- Y2O2Te (space group I4/mmm, No. 139), (110) in-plane biaxial strain of +2%, no out-of-plane cell relaxation: EV93 mean electronic relative permittivity 6.926, long-wavelength refractive index (mean over directions) 2.632
- Ca2SbH (space group P4/nmm, No. 129): PBEsol (remark: doubtful) mean electronic relative permittivity 9.971, long-wavelength refractive index (mean over directions) 3.158
- Au2KPSe4 (space group I222, No. 23): PBEsol (remark: doubtful) mean electronic relative permittivity 7.932, long-wavelength refractive index (mean over directions) 2.816
- BaSrScSbO6 (space group R3): AK13 mean electronic relative permittivity 3.957, long-wavelength refractive index (mean over directions) 1.989, birefringence (extraordinary less ordinary index) -0.005
- SnAl2ZnN4 (space group Pm, No. 6): PBEsol (remark: doubtful) mean electronic relative permittivity 6.128, long-wavelength refractive index (mean over directions) 2.475
- BaSrCa2As2O (space group I4mm): AK13 mean electronic relative permittivity 6.286, long-wavelength refractive index (mean over directions) 2.507
- LiIBr2 (space group R-3m, No. 166): PBEsol (remark: doubtful) mean electronic relative permittivity 5.133, long-wavelength refractive index (mean over directions) 2.265
- BiAgTe2 (space group I-42d, No. 122): PBEsol (remark: doubtful) mean electronic relative permittivity 14.60, long-wavelength refractive index (mean over directions) 3.821
- CuK4RbAs2 (space group R-3m, No. 166): PBEsol (remark: doubtful) mean electronic relative permittivity 6.507, long-wavelength refractive index (mean over directions) 2.551
- MgGaInS4 (space group R3m, No. 160): PBEsol (remark: doubtful) mean electronic relative permittivity 7.272, long-wavelength refractive index (mean over directions) 2.697
- alpha-CoNaO2: PBEsol (remark: doubtful) mean electronic relative permittivity 8.170, long-wavelength refractive index (mean over directions) 2.858
- CBrN (space group I4mm, No. 107): N12 mean electronic relative permittivity 2.226, long-wavelength refractive index (mean over directions) 1.492, birefringence (extraordinary less ordinary index) 0.437
- C10Cl4N4S4 (space group P21/c, No. 14): r2SCAN mean electronic relative permittivity 3.786, long-wavelength refractive index (mean over directions) 1.946
- ordered Cs0.75Na0.25NbO3 (space group Im-3m, No. 229): AK13 mean electronic relative permittivity 6.530, long-wavelength refractive index (mean over directions) 2.555, birefringence (extraordinary less ordinary index) 0.000
- Na2H4AlO4Cl (space group P4/nmm, No. 129): EV93 mean electronic relative permittivity 2.270, long-wavelength refractive index (mean over directions) 1.507, birefringence (extraordinary less ordinary index) -0.010
- Al5PAs3Sb (space group C2), C2 order with 50% unlike pairs: PBEsol (remark: doubtful) mean electronic relative permittivity 9.917, long-wavelength refractive index (mean over directions) 3.149
- FeBeSi (space group I4mm, No. 107): PBEsol (remark: doubtful) mean electronic relative permittivity 22.21, long-wavelength refractive index (mean over directions) 4.713
- HgLiFrSe2 (space group I-4m2, No. 119): PBEsol (remark: doubtful) mean electronic relative permittivity 7.148, long-wavelength refractive index (mean over directions) 2.674
- ReLi3O4 (space group Imm2, No. 44): PBEsol (remark: doubtful) mean electronic relative permittivity 4.192, long-wavelength refractive index (mean over directions) 2.047
- C6Br4F8N2O6 (space group P-1, No. 2): r2SCAN mean electronic relative permittivity 2.333, long-wavelength refractive index (mean over directions) 1.527
- MgK2Rb2P2 (space group R-3m, No. 166): PBEsol (remark: doubtful) mean electronic relative permittivity 5.510, long-wavelength refractive index (mean over directions) 2.347
- AuLuO2 (space group R-3m, No. 166): AK13 mean electronic relative permittivity 4.844, long-wavelength refractive index (mean over directions) 2.201, birefringence (extraordinary less ordinary index) -0.061
- MgSnH6 (space group R-3): PBEsol (remark: doubtful) mean electronic relative permittivity 5.296, long-wavelength refractive index (mean over directions) 2.301
- K2AlH5 (space group P4/mmm): AK13 mean electronic relative permittivity 2.233, long-wavelength refractive index (mean over directions) 1.494, birefringence (extraordinary less ordinary index) 0.074